Calculations on Ga3Ti2 [P4/m, tetragonal] with r²SCAN yield a density of states N(E) averaged over approximately E_F ± 0.2 eV of 0.496 states/eV per atom. Calculations on the (10-10) face of D019 Ir3W (4.8 Å thick film) with GGA-PBEsol (remark: doubtful) yield a density of states N(E) averaged over approximately E_F ± 0.2 eV of 1.056 states/eV per atom. With r²SCAN, we obtain for the (110) face of RhYSb [F-43m, cubic] (6.9 Å thick film) a density of states N(E) averaged over approximately E_F ± 0.2 eV of 0.793 states/eV per atom. Calculations on the (100) surface of Ti4N3 [I4/mmm] (10.4 Å film) with N12 yield a density of states N(E) averaged over approximately E_F ± 0.2 eV of 0.626 states/eV per atom.